Simulation summary

- amorphous In-Ga-Zn oxide (In:Ga:Zn = 1:1:4), Zn atom (bonded to 4 O; 3.73 Å from the defect) at an O vacancy (charge +2; the missing O was bonded to 1 Ga and 3 Zn; nearest metals Zn at 1.8 Å, Zn at 2.3 Å, Zn at 2.3 Å, Ga at 2.3 Å and Ga at 3.2 Å): DFT (r2SCAN) (remark: such values missed their lab check; a learned potential made the glass; includes a lasting rearrangement of the glass; the sign means little, as η is near 1) nuclear quadrupole coupling constant C_Q of ⁶⁷Zn -21.3 MHz, quadrupole asymmetry parameter η 0.90
- amorphous InGaZnO4 of low density (4.75 g/cm³), Zn atom (with a share of the trapped electrons; neighbours O at 1.91 Å; nearest metal Zn at 2.35 Å; 4.54 Å from the defect) at an O vacancy holding one H (charge -1; as H on metal; the missing O was bonded to 1 In, 2 Ga and 1 Zn; nearest metals Ga at 1.9 Å, Ga at 2.2 Å, In at 2.3 Å, Ga at 2.9 Å and Zn at 3.0 Å): DFT (r2SCAN) (remark: such values missed their lab check; a learned potential made the glass; metals trap two of the electrons, and in HSE06 such forms are almost never as stable as charge +1) nuclear quadrupole coupling constant C_Q of ⁶⁷Zn -47.8 MHz, quadrupole asymmetry parameter η 0.10
- amorphous InGaZnO_x (In/Ga/Zn molar ratio 2/1/2), Zn atom (bonded to 5 O; 3.85 Å from the defect) at an O vacancy (charge +2; the missing O was bonded to 1 In, 1 Ga and 1 Zn; nearest metals Zn at 2.3 Å, Ga at 2.7 Å, In at 3.0 Å, In at 3.1 Å and Ga at 3.4 Å): HSE06 on r2SCAN geometries (remark: such values missed their lab check; a learned potential made the glass) nuclear quadrupole coupling constant C_Q of ⁶⁷Zn -23.4 MHz
- amorphous In-Ga-Zn oxide (In:Ga:Zn = 1:1:2), Zn atom (bonded to 4 O; 3.41 Å from the defect) at an O vacancy holding two H (charge +2; as one H on metal and a hydroxyl; the missing O was bonded to 3 In and 1 Zn; nearest metals Zn at 1.9 Å, In at 2.0 Å, In at 2.3 Å, In at 2.9 Å and Zn at 3.7 Å): DFT (r2SCAN) (remark: such values missed their lab check; a learned potential made the glass) nuclear quadrupole coupling constant C_Q of ⁶⁷Zn -12.7 MHz, quadrupole asymmetry parameter η 0.21
- amorphous InGaZnO_x (In/Ga/Zn molar ratio 1/3/6), Zn atom (bonded to 4 O; 3.53 Å from the defect) at interstitial H (charge -1; as a hydroxyl; nearest metals Zn at 2.5 Å, Zn at 2.6 Å, In at 2.7 Å, Ga at 3.0 Å and Zn at 3.0 Å): DFT (r2SCAN) (remark: such values missed their lab check; a learned potential made the glass; it may ionize in a larger cell; metals trap two of the electrons, and in HSE06 such forms are almost never as stable as charge +1; includes a lasting rearrangement of the glass) nuclear quadrupole coupling constant C_Q of ⁶⁷Zn 32.9 MHz, quadrupole asymmetry parameter η 0.31
- amorphous In-Zn oxide (In:Zn = 1:2), Zn atom (bonded to 3 O; to 4 O without the defect; 1.67 Å from the defect) at an O vacancy (charge 0; the missing O was bonded to 2 In and 2 Zn; nearest metals Zn at 1.7 Å, In at 1.8 Å, In at 2.1 Å, Zn at 2.9 Å and Zn at 3.5 Å): DFT (r2SCAN) (remark: such values missed their lab check; a learned potential made the glass; it may ionize in a larger cell) nuclear quadrupole coupling constant C_Q of ⁶⁷Zn 14.5 MHz, quadrupole asymmetry parameter η 0.83
- amorphous InGaZnO_x (In/Ga/Zn molar ratio 1/3/2), Zn atom (bonded to 4 O at 1.92 to 2.02 Å), non-defective cell, melt-quench realization 1: HSE06 on r2SCAN geometries (remark: such values missed their lab check; a learned potential made the glass) nuclear quadrupole coupling constant C_Q of ⁶⁷Zn 15.6 MHz
- amorphous In-Ga-Zn oxide (In:Ga:Zn = 4:2:3), Zn atom (bonded to 4 O at 1.87 to 2.05 Å), defect-free, quenched sample 2: LAK on r2SCAN geometries (remark: such values missed their lab check; a learned potential made the glass) nuclear quadrupole coupling constant C_Q of ⁶⁷Zn 22.1 MHz
- amorphous InGaZnO_x (In/Ga/Zn molar ratio 2/3/1), Zn atom (bonded to 5 O; to 4 O without the defect; 1.64 Å from the defect) at an O vacancy (charge +2; the missing O was bonded to 2 Ga and 1 Zn; nearest metals Zn at 1.6 Å, Ga at 2.4 Å, Ga at 2.7 Å, Zn at 3.5 Å and Ga at 3.5 Å): HSE06 on r2SCAN geometries (remark: such values missed their lab check; a learned potential made the glass; the sign means little, as η is near 1) nuclear quadrupole coupling constant C_Q of ⁶⁷Zn -22.5 MHz
- amorphous InZnO_x (In/Zn = 1/1), Zn atom (bonded to 4 O at 1.98 to 2.16 Å), non-defective cell, melt-quench realization 3: LAK on r2SCAN geometries (remark: such values missed their lab check; a learned potential made the glass) nuclear quadrupole coupling constant C_Q of ⁶⁷Zn 13.7 MHz
- amorphous InGaZnO_x (In/Ga/Zn molar ratio 5/1/3), Zn atom (bonded to 4 O; to 5 O without the defect; 3.63 Å from the defect) at interstitial H (charge -1; as a hydroxyl; nearest metals Zn at 2.6 Å, In at 2.6 Å, Zn at 3.0 Å, In at 3.0 Å and In at 3.2 Å): DFT (r2SCAN) (remark: such values missed their lab check; a learned potential made the glass; it may ionize in a larger cell; metals trap two of the electrons, and in HSE06 such forms are almost never as stable as charge +1; includes a lasting rearrangement of the glass) nuclear quadrupole coupling constant C_Q of ⁶⁷Zn 28.8 MHz, quadrupole asymmetry parameter η 0.32
- amorphous In-Zn oxide (In:Zn = 2:1), Zn atom (bonded to 4 O; 3.55 Å from the defect) at interstitial H (charge +1; as a hydroxyl; nearest metals In at 2.6 Å, In at 2.6 Å, Zn at 2.7 Å, Zn at 2.8 Å and Zn at 3.0 Å): HSE06 on r2SCAN geometries (remark: such values missed their lab check; a learned potential made the glass; includes a lasting rearrangement of the glass) nuclear quadrupole coupling constant C_Q of ⁶⁷Zn -30.5 MHz
- amorphous InGaZnO_x (In/Ga/Zn molar ratio 2/2/1), Zn atom (neighbours O at 1.88, 1.94, 2.01 and 2.03 Å; nearest metal In at 2.92 Å; 2.66 Å from the defect) at interstitial H (charge +1; as a hydroxyl; nearest metals Ga at 2.3 Å, Ga at 2.4 Å, Ga at 2.6 Å, Zn at 2.7 Å and In at 2.7 Å): LAK on r2SCAN geometries (remark: such values missed their lab check; a learned potential made the glass) nuclear quadrupole coupling constant C_Q of ⁶⁷Zn -26.3 MHz, quadrupole asymmetry parameter η 0.37
- amorphous In-Ga-Zn oxide (In:Ga:Zn = 2:1:1), Zn atom (neighbours O at 1.92, 1.94 and 2.22 Å; H at 1.62 Å; nearest metal Ga at 3.29 Å; 1.62 Å from the defect) at interstitial H (charge -1; as H on metal; nearest metals Zn at 1.6 Å, Ga at 1.8 Å, In at 3.0 Å, In at 3.2 Å and Zn at 3.3 Å): LAK on r2SCAN geometries (remark: such values missed their lab check; a learned potential made the glass; usually not the lowest form at this charge) nuclear quadrupole coupling constant C_Q of ⁶⁷Zn 31.4 MHz, quadrupole asymmetry parameter η 0.49
- amorphous InZnO_x (In/Zn = 1/3), Zn atom (neighbours O at 1.79, 1.92 and 1.98 Å; nearest metal Zn at 2.58 Å; 2.53 Å from the defect) at an O vacancy (charge +2; the missing O was bonded to 4 Zn; nearest metals Zn at 2.4 Å, Zn at 2.5 Å, Zn at 2.5 Å, Zn at 2.6 Å and Zn at 2.8 Å): LAK on r2SCAN geometries (remark: such values missed their lab check; a learned potential made the glass) nuclear quadrupole coupling constant C_Q of ⁶⁷Zn 50.7 MHz, quadrupole asymmetry parameter η 0.72
- amorphous InGaZnO_x (In/Ga/Zn molar ratio 3/1/2), Zn atom (bonded to 5 O; to 4 O without the defect; 2.15 Å from the defect) at an O vacancy (charge +2; the missing O was bonded to 2 In and 2 Zn; nearest metals Zn at 2.1 Å, In at 2.4 Å, In at 2.5 Å, Zn at 2.5 Å and In at 3.2 Å): DFT (r2SCAN) (remark: such values missed their lab check; a learned potential made the glass) nuclear quadrupole coupling constant C_Q of ⁶⁷Zn 13.5 MHz, quadrupole asymmetry parameter η 0.83
- amorphous InGaZnO_x (In/Ga/Zn molar ratio 5/1/6), Zn atom (bonded to 4 O; 2.80 Å from the defect) at interstitial H (charge -1; as a hydroxyl; nearest metals Zn at 2.3 Å, Zn at 2.4 Å, Zn at 2.8 Å, Zn at 2.8 Å and In at 2.8 Å): DFT (r2SCAN) (remark: such values missed their lab check; a learned potential made the glass; it may ionize in a larger cell; metals trap two of the electrons, and in HSE06 such forms are almost never as stable as charge +1; includes a lasting rearrangement of the glass) nuclear quadrupole coupling constant C_Q of ⁶⁷Zn 22.4 MHz, quadrupole asymmetry parameter η 0.22
- amorphous InZnO_x (In/Zn = 1/5), Zn atom (bonded to 4 O; 3.28 Å from the defect) at an O vacancy holding two H (charge +2; as one H on metal and a hydroxyl; the missing O was bonded to 1 In and 3 Zn; nearest metals Zn at 1.9 Å, Zn at 2.2 Å, In at 2.3 Å, Zn at 2.8 Å and Zn at 3.1 Å): HSE06 on r2SCAN geometries (remark: such values missed their lab check; a learned potential made the glass; the sign means little, as η is near 1) nuclear quadrupole coupling constant C_Q of ⁶⁷Zn -27.4 MHz
- amorphous GaZnO_x (Ga/Zn = 1/1), Zn atom (bonded to 4 O; 3.08 Å from the defect) at an O vacancy (charge +2; the missing O was bonded to 2 Ga and 1 Zn; nearest metals Ga at 1.9 Å, Ga at 2.0 Å, Zn at 2.2 Å, Zn at 3.1 Å and Ga at 3.2 Å): HSE06 on r2SCAN geometries (remark: such values missed their lab check; a learned potential made the glass; the sign means little, as η is near 1) nuclear quadrupole coupling constant C_Q of ⁶⁷Zn -25.0 MHz